DFT results

| compound | space group | functional | cell volume per atom [Å³ per atom] |
|---|---|---|---|
| Ta2CdCl6 | C2/m | r2SCAN+D3(BJ) | 23.2 |
| BeZnTe2 | R3m | PBEsol+D3(BJ) | 24.0 |
| BaAg2SiTe4 | I222 | LDA | 29.3 |
| Rb2KTeF | P4/mmm | GGA-PBEsol | 31.4 |